First-principles data

With a collision-limit estimate on ωB97M(2)//PBE0-D3(BJ), we obtain for the gas-phase reaction SiI(OMe)3 → Si(OMe)3 + I (remark: not checked against measurements) a log10 of an upper bound on the high-pressure rate constant in s⁻¹ at 200 °C of -21.5, a log10 of an upper bound on the high-pressure rate constant in s⁻¹ at 300 °C of -14.8 and a log10 of an upper bound on the high-pressure rate constant in s⁻¹ at 400 °C of -10.1. Calculations on the gas-phase reaction [AlH2(NEtMe)]2 → 2 AlH2(NEtMe) with a collision-limit estimate on r2SCAN-D4//PBE0-D3(BJ) (remark: not checked against measurements) yield a log10 of an upper bound on the high-pressure rate constant in s⁻¹ at 200 °C of -4.6, a log10 of an upper bound on the high-pressure rate constant in s⁻¹ at 300 °C of -0.2 and a log10 of an upper bound on the high-pressure rate constant in s⁻¹ at 400 °C of 2.9. With a collision-limit estimate on PBE0-D3(BJ), we obtain for the gas-phase reaction GeF4(thf) → GeF4 + THF (thf: tetrahydrofuran) (remark: not checked against measurements) a log10 of an upper bound on the high-pressure rate constant in s⁻¹ at 200 °C of 12.5. With a collision-limit estimate on CCSD(T)//PBE0-D3(BJ), we obtain for the gas-phase reaction Zr(CH2tBu)Cl3 → ZrCl3 + CH2tBu (remark: not checked against measurements) a log10 of an upper bound on the high-pressure rate constant in s⁻¹ at 200 °C of -11.7, a log10 of an upper bound on the high-pressure rate constant in s⁻¹ at 300 °C of -6.2 and a log10 of an upper bound on the high-pressure rate constant in s⁻¹ at 400 °C of -2.4. With a collision-limit estimate on PBE0-D3(BJ), we obtain for the gas-phase reaction WCl5(NMe3) → WCl5 + NMe3 (remark: not checked against measurements; spin-orbit coupling is treated only roughly) a log10 of an upper bound on the high-pressure rate constant in s⁻¹ at 200 °C of 8.3, a log10 of an upper bound on the high-pressure rate constant in s⁻¹ at 300 °C of 10.0 and a log10 of an upper bound on the high-pressure rate constant in s⁻¹ at 400 °C of 11.2. Calculations on the gas-phase reaction GaMe2(NEt2) → GaMe(NEt2) + Me with a collision-limit estimate on ωB97M(2)//PBE0-D3(BJ) (remark: not checked against measurements) yield a log10 of an upper bound on the high-pressure rate constant in s⁻¹ at 200 °C of -17.5, a log10 of an upper bound on the high-pressure rate constant in s⁻¹ at 300 °C of -11.2 and a log10 of an upper bound on the high-pressure rate constant in s⁻¹ at 400 °C of -6.8. Calculations on the gas-phase reaction InF3(NH2Me) → InF3 + MeNH2 with a collision-limit estimate on ωB97M-V//PBE0-D3(BJ) (remark: not checked against measurements) yield a log10 of an upper bound on the high-pressure rate constant in s⁻¹ at 200 °C of 0.7, a log10 of an upper bound on the high-pressure rate constant in s⁻¹ at 300 °C of 3.6 and a log10 of an upper bound on the high-pressure rate constant in s⁻¹ at 400 °C of 5.7. Calculations on the gas-phase reaction MoO(OtBu)4 → MoO(OtBu)3 + OtBu with a collision-limit estimate on r2SCAN-D4//PBE0-D3(BJ) (remark: not checked against measurements) yield a log10 of an upper bound on the high-pressure rate constant in s⁻¹ at 200 °C of -6.7, a log10 of an upper bound on the high-pressure rate constant in s⁻¹ at 300 °C of -1.8 and a log10 of an upper bound on the high-pressure rate constant in s⁻¹ at 400 °C of 1.6. With a collision-limit estimate on CCSD(T)//PBE0-D3(BJ), we obtain for the gas-phase reaction B(SiCl3)Cl2 → BCl2 + SiCl3 (remark: not checked against measurements) a log10 of an upper bound on the high-pressure rate constant in s⁻¹ at 200 °C of -21.7, a log10 of an upper bound on the high-pressure rate constant in s⁻¹ at 300 °C of -14.6 and a log10 of an upper bound on the high-pressure rate constant in s⁻¹ at 400 °C of -9.7. With a collision-limit estimate on r2SCAN-D4//PBE0-D3(BJ), we obtain for the gas-phase reaction Cu(nacnac)(NMe3) → Cu(nacnac) + NMe3 (nacnac: N,N'-dimethyl-2,4-pentanediiminato) (remark: not checked against measurements) a log10 of an upper bound on the high-pressure rate constant in s⁻¹ at 200 °C of 9.3, a log10 of an upper bound on the high-pressure rate constant in s⁻¹ at 300 °C of 10.9 and a log10 of an upper bound on the high-pressure rate constant in s⁻¹ at 400 °C of 12.0. With a collision-limit estimate on PBE0-D3(BJ), we obtain for the gas-phase reaction Ti(C5Me5)(OMe)3 → Ti(OMe)3 + C5Me5 (remark: not checked against measurements) a log10 of an upper bound on the high-pressure rate constant in s⁻¹ at 200 °C of -6.9, a log10 of an upper bound on the high-pressure rate constant in s⁻¹ at 300 °C of -1.6 and a log10 of an upper bound on the high-pressure rate constant in s⁻¹ at 400 °C of 2.0. With a collision-limit estimate on r2SCAN-D4//PBE0-D3(BJ), we obtain for the gas-phase reaction HfBr → Hf + Br (remark: not checked against measurements; spin-orbit coupling is treated only roughly; the program warned about an electronic state) a log10 of an upper bound on the high-pressure rate constant in s⁻¹ at 200 °C of -29.9, a log10 of an upper bound on the high-pressure rate constant in s⁻¹ at 300 °C of -22.2 and a log10 of an upper bound on the high-pressure rate constant in s⁻¹ at 400 °C of -16.7. Calculations on the gas-phase reaction Ge(SiH3)Cl3 → GeCl3 + SiH3 with a collision-limit estimate on ωB97M(2)//PBE0-D3(BJ) (remark: not checked against measurements) yield a log10 of an upper bound on the high-pressure rate constant in s⁻¹ at 200 °C of -14.7, a log10 of an upper bound on the high-pressure rate constant in s⁻¹ at 300 °C of -8.9 and a log10 of an upper bound on the high-pressure rate constant in s⁻¹ at 400 °C of -4.8. With a collision-limit estimate on ωB97M(2)//PBE0-D3(BJ), we obtain for the gas-phase reaction GeEt2 → GeEt + Et (remark: not checked against measurements) a log10 of an upper bound on the high-pressure rate constant in s⁻¹ at 200 °C of -9.0, a log10 of an upper bound on the high-pressure rate constant in s⁻¹ at 300 °C of -4.0 and a log10 of an upper bound on the high-pressure rate constant in s⁻¹ at 400 °C of -0.5. Calculations on the gas-phase reaction SiCl3(OH) → SiCl2(OH) + Cl with a collision-limit estimate on PBE0-D3(BJ) (remark: not checked against measurements) yield a log10 of an upper bound on the high-pressure rate constant in s⁻¹ at 200 °C of -32.8, a log10 of an upper bound on the high-pressure rate constant in s⁻¹ at 300 °C of -24.0 and a log10 of an upper bound on the high-pressure rate constant in s⁻¹ at 400 °C of -17.9. Calculations on the gas-phase reaction Ru(PF3)3 → Ru(PF3)2 + PF3 with a collision-limit estimate on ωB97M(2)//PBE0-D3(BJ) (remark: not checked against measurements; a ground state's spin is unsure) yield a log10 of an upper bound on the high-pressure rate constant in s⁻¹ at 200 °C of 0.5, a log10 of an upper bound on the high-pressure rate constant in s⁻¹ at 300 °C of 3.7 and a log10 of an upper bound on the high-pressure rate constant in s⁻¹ at 400 °C of 5.9. With a collision-limit estimate on CCSD(T)//PBE0-D3(BJ), we obtain for the gas-phase reaction B(OMe)3 → B(OMe)2 + OMe (remark: not checked against measurements) a log10 of an upper bound on the high-pressure rate constant in s⁻¹ at 200 °C of -42.9, a log10 of an upper bound on the high-pressure rate constant in s⁻¹ at 300 °C of -31.9 and a log10 of an upper bound on the high-pressure rate constant in s⁻¹ at 400 °C of -24.3. Calculations on the gas-phase reaction Rh(iPr-amd)(C2H4)2 → Rh(C2H4)2 + iPr-amd (iPr-amd: N,N'-diisopropylacetamidinato) with a collision-limit estimate on ωB97M-V//PBE0-D3(BJ) (remark: not checked against measurements; unsure, as CCSD(T) disagrees) yield a log10 of an upper bound on the high-pressure rate constant in s⁻¹ at 200 °C of -12.3, a log10 of an upper bound on the high-pressure rate constant in s⁻¹ at 300 °C of -6.5 and a log10 of an upper bound on the high-pressure rate constant in s⁻¹ at 400 °C of -2.4. Calculations on the gas-phase reaction Co(nacnac)3 → Co(nacnac)2 + nacnac (nacnac: N,N'-dimethyl-2,4-pentanediiminato) with a collision-limit estimate on ωB97M-V//PBE0-D3(BJ) (remark: not checked against measurements; the functionals disagree widely) yield a log10 of an upper bound on the high-pressure rate constant in s⁻¹ at 200 °C of 10.5 and a log10 of an upper bound on the high-pressure rate constant in s⁻¹ at 300 °C of 12.9. With a collision-limit estimate on CCSD(T)//PBE0-D3(BJ), we obtain for the gas-phase reaction Si(nPr)(OMe)3 → Si(nPr)(OMe)2 + OMe (remark: not checked against measurements) a log10 of an upper bound on the high-pressure rate constant in s⁻¹ at 200 °C of -37.5, a log10 of an upper bound on the high-pressure rate constant in s⁻¹ at 300 °C of -27.5 and a log10 of an upper bound on the high-pressure rate constant in s⁻¹ at 400 °C of -20.5. With a collision-limit estimate on CCSD(T)//PBE0-D3(BJ), we obtain for the gas-phase reaction Zr(NHMe)(OMe)3 → Zr(OMe)3 + NHMe (remark: not checked against measurements) a log10 of an upper bound on the high-pressure rate constant in s⁻¹ at 200 °C of -22.1, a log10 of an upper bound on the high-pressure rate constant in s⁻¹ at 300 °C of -14.8 and a log10 of an upper bound on the high-pressure rate constant in s⁻¹ at 400 °C of -9.7. With a collision-limit estimate on PBE0-D3(BJ), we obtain for the gas-phase reaction Ru(CO)4(py) → Ru(CO)3(py) + CO (py: pyridine) (remark: not checked against measurements) a log10 of an upper bound on the high-pressure rate constant in s⁻¹ at 200 °C of 4.3, a log10 of an upper bound on the high-pressure rate constant in s⁻¹ at 300 °C of 6.6 and a log10 of an upper bound on the high-pressure rate constant in s⁻¹ at 400 °C of 8.2. With a collision-limit estimate on CCSD(T)//PBE0-D3(BJ), we obtain for the gas-phase reaction ZrCl4(NCMe) → ZrCl4 + MeCN (NCMe: acetonitrile) (remark: not checked against measurements) a log10 of an upper bound on the high-pressure rate constant in s⁻¹ at 200 °C of 9.7, a log10 of an upper bound on the high-pressure rate constant in s⁻¹ at 300 °C of 11.0 and a log10 of an upper bound on the high-pressure rate constant in s⁻¹ at 400 °C of 11.9. With a collision-limit estimate on ωB97M-V//PBE0-D3(BJ), we obtain for the gas-phase reaction SnH2Et2 → SnHEt2 + H (remark: not checked against measurements) a log10 of an upper bound on the high-pressure rate constant in s⁻¹ at 200 °C of -18.0, a log10 of an upper bound on the high-pressure rate constant in s⁻¹ at 300 °C of -11.9 and a log10 of an upper bound on the high-pressure rate constant in s⁻¹ at 400 °C of -7.6.